Computed values

Crystal, Space group, Case, Method, Remark, Formation energy [eV]
La4Mg3Zn, "Im-3m, no. 229", "neutral point defect V_La, 32-atom simulation cell, with respect to the elemental phases", r2SCAN+SOC, doubtful: it includes the strain energy of another functional's geometry, 2.03
N2OSiTi, "P1, no. 1", "neutral point defect V_Ti, 30-atom simulation cell, with respect to the elemental phases", MACE-MPA-0 (machine-learned potential), -, 9.87
sodium iodide, "Fm-3m, no. 225", "neutral point defect H_i, 32-atom supercell, Na-rich conditions", LDA, doubtful: it includes the strain energy of another functional's geometry, 1.90
GeSb2Se2Te2, -, "neutral point defect V_Ge in a sheet, 28-atom simulation cell, with respect to the elemental phases", optB88-vdW, doubtful: it includes the strain energy of another functional's geometry, 1.11
Hf3O8Ti, "I-42m, no. 121", "neutral point defect V_Hf (8-fold site), 24-atom simulation cell, with respect to the elemental phases", r2SCAN, doubtful: it includes the strain energy of another functional's geometry, 17.63
molybdenum mononitride, "P63/mmc, no. 194", "neutral point defect V_N, 32-atom supercell, Mo-rich conditions", PBE, -, 0.40
Ge15Si, "Pm, no. 6", "neutral point defect V_Ge (site 15 of 15), 32-atom supercell, Si-rich conditions", MACE-MPA-0 (machine-learned potential), -, 1.91
MgO4Zn3, "Pm-3m, no. 221", "neutral point defect V_Mg, 32-atom simulation cell, with respect to the elemental phases", PBEsol, -, 7.10
WMoC2, Pmm2, "neutral C interstitial, 32-atom cell, from the pure elements", PBEsol, -, 4.09
C6Ta5Zr, "P-3m1, no. 164", "neutral point defect V_C (site 3 of 3), 36-atom simulation cell, with respect to the elemental phases", r2SCAN, doubtful, 0.33
HfN2Ti, "P4/mmm, no. 123", "neutral point defect N_i, 32-atom simulation cell, with respect to the elemental phases", r2SCAN, -, 2.42
IrCoCuAl3, P4mm, "neutral Co-on-Al antisite (next to 6 Al, 4 Co and 4 Ir), 24-atom cell, from the pure elements", LDA, doubtful: it includes the strain energy of another functional's geometry, 2.22
In3P2As, P3m1, "neutral In vacancy (next to 4 P), 24-atom cell, from the pure elements", PBE, doubtful: it includes the strain energy of another functional's geometry, 3.44
sodium molybdate, "Fd-3m, no. 227", "neutral point defect V_Mo, 28-atom simulation cell, with respect to the elemental phases", r2SCAN, -, 17.38
CdSeTeZn, "R3m, no. 160", "neutral point defect V_Cd, 28-atom simulation cell, with respect to the elemental phases", r2SCAN, doubtful: it includes the strain energy of another functional's geometry, 3.53
KO3RbSn2, "R-3m, no. 166", "neutral point defect V_Sn, 28-atom simulation cell, with respect to the elemental phases", PBE, -, 3.93